Simulation summary

Compound & Symmetry & System & Theory & Remark & Result \\
\hline
Ag1 Co1 & No. 194 & - & PET-OMat-S (machine-learned potential) & without LO-TO splitting & highest phonon wavenumber at q = 0 (without LO–TO splitting) 216 cm^-1 \\
Si7Ge & P-43m & - & DFT (r2SCAN) & - & mass density 2.723 g/cm3; average nearest-neighbor distance 2.367 angstrom; a 5.476 angstrom; average distance d_avg from Si to the 4 nearest atoms 2.368 angstrom; average distance d_avg from Ge to the 4 nearest atoms 2.396 angstrom \\
Al1 As3 Ga2 In1 Sb1 & No. 8 & - & DFT (PBE) & - & average distance d_avg from Sb to the 4 nearest atoms 2.667 angstrom; average distance d_avg from As to the 4 nearest atoms 2.559 angstrom \\
Ga4 In2 S3 Se3 & No. 8 & - & PBE+D3(BJ) & - & cell volume per atom 24.6 Å³/atom \\
D019 Ti3Sn & P63/mmc & (0001) surface, 4.8 Å film & AM05 & - & DOS within ~0.2 eV of E_F 2.019 states/eV per atom \\
D019 ZrNi3 & No. 194 & neutral Zr vacancy (VZr), cell size N_atoms = 24 & DFT (r2SCAN) & - & DOS within ~0.4 eV of E_F 1.091 states/eV per atom \\
Ca2 Co2 O5 & No. 55 & Co-site Pb (PbCo), site fraction 1/8 & hybrid DFT (HSE06) & - & net spin magnetic moment per cell 13.63 μ_B; maximum local spin moment 1.827 μ_B \\
C1 N1 Th1 & No. 12 & - & DFT (r2SCAN) & - & calculated largest energy gap near the Fermi level 1.494 eV; calculated energy gap between occupied and unoccupied states 1.494 eV \\